Task: estimate the DFT (r2SCAN) result for PrCoBN (P4/nmm).
Answer: atomic volume 12 A^3/atom

Q: What does DFT (r2SCAN) give for hexagonal HfTaAlC (P63mc, No. 186)?
A: The mass per unit volume is 10.84 g cm⁻³, the energy above the lowest-energy combination of other phases is 27 meV per atom, the E_coh is 7.08 eV atom⁻¹ and the density of states at the Fermi level is 0.29 per eV per atom.